Simulation summary

formula & case & method & remark & ⁷¹Ga QCC (C_Q) [MHz] & quadrupole asymmetry parameter η \\
\hline
glassy Ga2O3 & Ga atom (with a share of the trapped electrons; neighbours O at 1.92, 2.01, 2.01 and 2.11 Å; nearest metal Ga at 2.46 Å; 3.34 Å from the defect) at interstitial H (charge -1; as a hydroxyl; nearest metals Ga at 2.5 Å, Ga at 2.6 Å, Ga at 3.1 Å, Ga at 3.1 Å and Ga at 3.2 Å) & LAK on r2SCAN geometries & such values missed their lab check; a learned potential made the glass; metals trap two of the electrons; includes a lasting rearrangement of the glass & -15.3 & 0.61 \\
amorphous Ga-Zn mixed oxide with a molar Ga-to-Zn ratio of 1:1 & Ga atom (with a share of the trapped electrons; neighbours O at 1.87, 1.90 and 1.92 Å; nearest metal Zn at 2.32 Å; 4.51 Å from the defect) at interstitial H (charge -1; as a hydroxyl; nearest metals Zn at 2.3 Å, Zn at 2.4 Å, Ga at 2.6 Å, Zn at 2.9 Å and Ga at 2.9 Å) & r²SCAN & such values missed their lab check; a learned potential made the glass; metals trap two of the electrons; includes a lasting rearrangement of the glass & -25.5 & 0.49 \\